gallium antimonide (GaSb), In substituting for Ga (In_Ga), charge state q = 0 by PBEsol (partly with r2SCAN force constants) + T-matrix (remark: not checked against measurements; the host's gap nearly or wholly closes in this functional) => resonant frequency of phonon–defect scattering 1.2 THz
aluminum nitride (AlN), Zn interstitial (Zn_i), charge state q = 0 by HSE06 (partly with r2SCAN force constants) + T-matrix (remark: not checked against measurements) => resonant frequency of phonon–defect scattering 2.5 THz
zinc-blende boron phosphide in F-43m, No. 216, Cr substituting for B (Cr_B), charge state +1, 2 unpaired electrons by PBEsol (partly with r2SCAN force constants) + T-matrix (remark: not checked against measurements; leaves out scattering by the defect's spin or reorientation; from a small supercell, whose images affect the defect strongly) => resonant frequency of phonon–defect scattering 3.7 THz
silicon (Si), Co at a substitutional site (Co_Si), defect charge of +1 by HSE06 (partly with r2SCAN force constants) + T-matrix (remark: not checked against measurements; from a small supercell, whose images affect the defect strongly) => resonant frequency of phonon–defect scattering 3.0 THz